Computed values

| crystal | space group | system | method | remark | result |
|---|---|---|---|---|---|
| SnGe6Se2S3Te2 | Imm2 | - | PET-OMat-S (machine-learned potential) | doubtful: the cell and its end members may not have kept one structure | E_mix (ref. SnGe6Se5Te2 and SnGe6S5Te2, both Imm2) 5.475 meV per atom |
| NbCuTe2 | P21/m | - | r2SCAN+SOC | - | formation energy from the elements -0.4 eV per atom |
| IrNiGe2Si2 | R-3m | - | HISS | - | D(E) averaged from about 0.4 eV below to about 0.4 eV above E_F 0.213 states/eV per atom |
| BaSr2Ag3O6 | C2/m | - | DFT-HSE06 | - | formation energy from the elements -1.4 eV per atom |
| double perovskite LiLa2ReO6 | - | - | r2SCAN+rVV10 | - | magnetic moment per atom 0.2 Bohr magnetons per atom |
| rhombohedral GeTe | - | Re_Ge center, 1 in 27 | DFT-PBEsol | - | net spin magnetization integrated over the cell 0.997 μ_B; maximum atom-resolved spin moment 0.412 μ_B |
| Hf2ZrSn2S10 | Cm | sheet, 2 layers | HSE06+D3(BJ) | - | calculated E_g^dir 2.010 eV; direction-averaged hole mass m_h (harmonic mean) 0.423 m_e |
| Zr2TiSnTe8 | P2/m | As_Te center (next to 1 Sn, 1 Ti and 1 Zr), 1 in 16 | HSE06+D3(BJ) | - | D(E) averaged from about 0.4 eV below to about 0.4 eV above E_F 0.322 states/eV per atom |
| TaNb2MoCo8 | P3m1 | Rh_Co center (site 2 of 4), 1 in 24 | DFT-r2SCAN | doubtful: it includes the strain energy of another functional's geometry | energy of substitution -0.2 eV |
| Nb8Fe(010) surface | Fmmm | 9.7 Å film | HSEsol | doubtful: it includes the strain energy of another functional's geometry | surface energy σ 2.6 J/m2 |
| SnHgMg2S3Te | Imm2 | - | DFT-HSE06 | - | D(E) averaged from about 0.4 eV below to about 0.4 eV above E_F 0.105 states/eV per atom |
| MgHfBi | I4/mmm | Zr_Hf center, 1 in 10 | DFT-HSE06 | - | energy of substitution -0.4 eV |
| Hf12IrPt3 | Fm-3 | - | r2SCAN-L | doubtful: it includes the strain energy of another functional's geometry | formation energy from the elements -0.5 eV per atom |
| MgHfO3 | R-3 | (10-11) surface, 8.7 Å film | DFT-PBEsol | - | calculated E_g^dir 3.796 eV |
| Y2Sc2GaN5 | R-3m | Pb substituting for Sc, 1 in 6 | DFT-HSE06 | doubtful: it includes the strain energy of another functional's geometry | energy of substitution 7.4 eV |
| BaTiO3 | Amm2 | Rb_Ba center, 1 in 8 | DFT-r2SCAN | - | lattice parameter along the a axis 3.956 angstrom; cell parameter along the b axis 5.727 angstrom; c 5.761 angstrom; average bond length at the dopant site (12 nearest neighbors) 2.886 angstrom; change in average atomic volume 0.213 % |